DFT results

(Y, Ta):Hf$_{0.5}$Zr$_{0.5}$O$_2$, antipolar orthorhombic Pbca, Y/(all cations) = 3.12%, Ta/(all cations) = 3.12%, fully relaxed, single Hf$_{15}$Zr$_{15}$YTaO$_{64}$ SQS
functional: r2SCAN+rVV10
average Bader charge of Y: 2.25 e
average Bader charge of Hf: 2.73 e
average Bader charge of Zr: 2.69 e
average Bader charge of Ta: 3.04 e
average Bader charge of O: -1.35 e

Hf$_{0.5}$Zr$_{0.5}$O$_2$:Y (Pca2₁, 6.25% cation-site substitution, 1.56% of O sites vacant for charge balance), in-plane cell vectors of the polar phase's (111) plane scaled by +1% biaxial strain, own orientation of lowest energy, one special quasi-random Hf$_{15}$Zr$_{15}$Y$_2$O$_{63}$ cell
functional: r2SCAN+rVV10
average Bader charge of Y: 2.24 e
average Bader charge of Hf: 2.73 e
average Bader charge of Zr: 2.69 e
average Bader charge of O: -1.36 e

tetragonal (P42/nmc) phase of Hf$_{0.5}$Zr$_{0.5}$O$_2$ doped with Y on 12.5% of cation sites, with 3.12% of the O sites vacant for charge compensation, in-plane cell vectors of the polar phase's (111) plane scaled by -2% biaxial strain, own orientation of lowest energy, one special quasi-random Hf$_{14}$Zr$_{14}$Y$_4$O$_{62}$ cell
functional: r2SCAN+rVV10
average Bader charge of Y: 2.26 e
average Bader charge of Hf: 2.73 e
average Bader charge of Zr: 2.69 e
average Bader charge of O: -1.37 e

P21/c Hf$_{0.5}$Zr$_{0.5}$O$_2$ co-doped with 6.25% Y and 6.25% Gd on the cation sublattice, charge-compensated by vacancies on 3.12% of O sites, fully relaxed, single Hf$_{14}$Zr$_{14}$Y$_2$Gd$_2$O$_{62}$ SQS
functional: r2SCAN+rVV10
average Bader charge of Y: 2.24 e
average Bader charge of Hf: 2.71 e
average Bader charge of Zr: 2.68 e
average Bader charge of Gd: 2.20 e
average Bader charge of O: -1.36 e

m-phase (P21/c) HfO$_2$ containing 12.5 at.% Y on a cation basis and compensating V_O on 3.12% of the O sites, with Y successively filling adjacent cation planes parallel to (001) of the polar phase, Hf$_{28}$Y$_4$O$_{62}$ cell at its equilibrium lattice parameters
functional: r2SCAN+rVV10
average Bader charge of Y: 2.23 e
average Bader charge of Hf: 2.72 e
average Bader charge of O: -1.37 e

tetragonal (P42/nmc) ZrO2 with Y on 6.25% of the cation sites and compensating vacancies on 1.56% of the O sites, clamped to the polar phase's (111) plane at -1% biaxial strain, in its own lowest orientation, one quasi-random Zr30Y2O63 cell
functional: r2SCAN+rVV10
average Bader charge of Y: 2.26 e
average Bader charge of Zr: 2.69 e
average Bader charge of O: -1.35 e

monoclinic (P21/c) ZrO2 with Y on 12.5% of the cation sites, Ce on 6.25% of the cation sites and compensating vacancies on 3.12% of the O sites, stress-free, one quasi-random Zr26Y4Ce2O62 cell
functional: r2SCAN+rVV10
average Bader charge of Y: 2.25 e
average Bader charge of Zr: 2.67 e
average Bader charge of Ce: 2.40 e
average Bader charge of O: -1.34 e

Y:Hf$_{0.5}$Zr$_{0.5}$O$_2$, tetragonal P42/nmc, 6.25% cation-site substitution with 1.56% compensating and 1.56% additional uncompensated O-site vacancies, fully relaxed, single Hf$_{15}$Zr$_{15}$Y$_2$O$_{62}$ SQS
functional: r2SCAN+rVV10
average Bader charge of Y: 2.26 e
average Bader charge of Hf: 2.73 e
average Bader charge of Zr: 2.62 e
average Bader charge of O: -1.37 e

Y/Ti co-doped ZrO$_2$ (6.25/3.12 cat.%, antipolar o-phase, Pbca) with 1.56% of its O sites vacant for charge balance, fully relaxed, single Zr$_{29}$Y$_2$TiO$_{63}$ SQS
functional: r2SCAN+rVV10
average Bader charge of Y: 2.25 e
average Bader charge of Zr: 2.69 e
average Bader charge of Ti: 2.35 e
average Bader charge of O: -1.34 e

yttrium- and germanium-doped Pca2_1 Hf$_{0.5}$Zr$_{0.5}$O$_2$ with the two dopants on 12.5% and 6.25% of the cation sites respectively and 3.12% of the O sites vacant for charge compensation, fully relaxed, single Hf$_{13}$Zr$_{13}$Y$_4$Ge$_2$O$_{62}$ SQS
functional: r2SCAN+rVV10
average Bader charge of Y: 2.26 e
average Bader charge of Hf: 2.72 e
average Bader charge of Zr: 2.68 e
average Bader charge of Ge: 2.48 e
average Bader charge of O: -1.36 e

tetragonal (P42/nmc) phase of HfO$_2$ doped with Y on 6.25% of cation sites, with 1.56% of the O sites vacant for charge compensation, in-plane cell vectors of the polar phase's (111) plane scaled by -1% biaxial strain, own orientation of lowest energy, one special quasi-random Hf$_{30}$Y$_2$O$_{63}$ cell
functional: r2SCAN+rVV10
remark: the tetragonal cell is distorted, and is tetragonal only on average
average Bader charge of Y: 2.26 e
average Bader charge of Hf: 2.73 e
average Bader charge of O: -1.37 e

monoclinic (P21/c) ZrO2 with Y on 9.38% of the cation sites and V on 9.38% of the cation sites, stress-free, one quasi-random Zr26Y3V3O64 cell
functional: r2SCAN+rVV10
average Bader charge of Y: 2.23 e
average Bader charge of Zr: 2.68 e
average Bader charge of V: 2.36 e
average Bader charge of O: -1.30 e

tetragonal (P42/nmc) phase of HfO$_2$ doped with Y on 18.8% of cation sites, with 4.69% of the O sites vacant for charge compensation, fully relaxed, single Hf$_{26}$Y$_6$O$_{61}$ SQS
functional: r2SCAN+rVV10
remark: the tetragonal cell is distorted, and is tetragonal only on average; nearer to cubic than to tetragonal
average Bader charge of Y: 2.26 e
average Bader charge of Hf: 2.73 e
average Bader charge of O: -1.38 e

non-polar orthorhombic (Pbcn) HfO2 with Y on 6.25% of the cation sites, Ti on 3.12% of the cation sites and compensating vacancies on 1.56% of the O sites, stress-free, one quasi-random Hf29Y2TiO63 cell
functional: r2SCAN+rVV10
average Bader charge of Y: 2.26 e
average Bader charge of Hf: 2.73 e
average Bader charge of Ti: 2.30 e
average Bader charge of O: -1.37 e

Y,Ti-codoped t-Hf$_{0.5}$Zr$_{0.5}$O$_2$ (P42/nmc) with 6.25% Y and 3.12% Ti on the cation sublattice and 1.56% of O sites vacant for charge compensation, fully relaxed, single Zr$_{15}$Hf$_{14}$Y$_2$TiO$_{63}$ SQS
functional: r2SCAN+rVV10
average Bader charge of Y: 2.26 e
average Bader charge of Hf: 2.74 e
average Bader charge of Zr: 2.69 e
average Bader charge of Ti: 2.32 e
average Bader charge of O: -1.36 e

(Y, P):Hf$_{0.5}$Zr$_{0.5}$O$_2$, antipolar orthorhombic Pbca, Y/(all cations) = 9.38%, P/(all cations) = 9.38%, fully relaxed, single Hf$_{13}$Zr$_{13}$Y$_3$P$_3$O$_{64}$ SQS
functional: r2SCAN+rVV10
average Bader charge of Y: 2.26 e
average Bader charge of Hf: 2.71 e
average Bader charge of Zr: 2.68 e
average Bader charge of P: 3.85 e
average Bader charge of O: -1.38 e

yttrium and tantalum co-doped tetragonal-phase HfO$_2$ (P42/nmc), at 3.12% and 3.12% of cation sites, respectively, fully relaxed, single Hf$_{30}$YTaO$_{64}$ SQS
functional: r2SCAN+rVV10
average Bader charge of Y: 2.26 e
average Bader charge of Hf: 2.74 e
average Bader charge of Ta: 3.01 e
average Bader charge of O: -1.37 e

layer-doped Pca21 ZrO$_2$ (Y cation fraction 12.5%, adjacent cation planes parallel to the ab plane filled in succession, charge compensated by vacancies on 3.12% of the O sublattice), Zr$_{28}$Y$_4$O$_{62}$ cell at its equilibrium lattice parameters
functional: r2SCAN+rVV10
remark: the polar phase is strongly distorted
average Bader charge of Y: 2.25 e
average Bader charge of Zr: 2.68 e
average Bader charge of O: -1.36 e

P21/c Hf$_{0.5}$Zr$_{0.5}$O$_2$ co-doped with 12.5% Y and 6.25% Ti on the cation sublattice, charge-compensated by vacancies on 3.12% of O sites, fully relaxed, single Hf$_{13}$Zr$_{13}$Y$_4$Ti$_2$O$_{62}$ SQS
functional: r2SCAN+rVV10
average Bader charge of Y: 2.24 e
average Bader charge of Hf: 2.71 e
average Bader charge of Zr: 2.68 e
average Bader charge of Ti: 2.32 e
average Bader charge of O: -1.35 e

Y,Gd-codoped t-HfO$_2$ (P42/nmc) with 6.25% Y and 6.25% Gd on the cation sublattice and 3.12% of O sites vacant for charge compensation, fully relaxed, single Hf$_{28}$Y$_2$Gd$_2$O$_{62}$ SQS
functional: r2SCAN+rVV10
remark: the tetragonal cell is distorted, and is tetragonal only on average
average Bader charge of Y: 2.26 e
average Bader charge of Hf: 2.73 e
average Bader charge of Gd: 2.23 e
average Bader charge of O: -1.38 e

ZrO$_2$:Y (Pca2₁, 6.25% cation-site substitution, 1.56% of O sites vacant for charge balance), fully relaxed, single Zr$_{30}$Y$_2$O$_{63}$ SQS
functional: r2SCAN+rVV10
average Bader charge of Y: 2.24 e
average Bader charge of Zr: 2.69 e
average Bader charge of O: -1.35 e

Y/Ge co-doped Hf$_{0.5}$Zr$_{0.5}$O$_2$ (6.25/3.12 cat.%, antipolar o-phase, Pbca) with 1.56% of its O sites vacant for charge balance, fully relaxed, single Zr$_{15}$Hf$_{14}$Y$_2$GeO$_{63}$ SQS
functional: r2SCAN+rVV10
average Bader charge of Y: 2.25 e
average Bader charge of Hf: 2.72 e
average Bader charge of Zr: 2.69 e
average Bader charge of Ge: 2.53 e
average Bader charge of O: -1.36 e

ZrO$_2$ with the monoclinic P21/c structure and dual cation substitution by Y (12.5%) and Nb (12.5%), fully relaxed, single Zr$_{24}$Y$_4$Nb$_4$O$_{64}$ SQS
functional: r2SCAN+rVV10
average Bader charge of Y: 2.23 e
average Bader charge of Zr: 2.68 e
average Bader charge of Nb: 2.87 e
average Bader charge of O: -1.32 e

yttrium- and cerium-doped Pca2_1 Hf$_{0.5}$Zr$_{0.5}$O$_2$ with the two dopants on 12.5% and 6.25% of the cation sites respectively and 3.12% of the O sites vacant for charge compensation, fully relaxed, single Hf$_{13}$Zr$_{13}$Y$_4$Ce$_2$O$_{62}$ SQS
functional: r2SCAN+rVV10
remark: the polar phase is strongly distorted; a more distorted form of the stress-free polar phase is lower
average Bader charge of Y: 2.26 e
average Bader charge of Hf: 2.72 e
average Bader charge of Zr: 2.68 e
average Bader charge of Ce: 2.41 e
average Bader charge of O: -1.36 e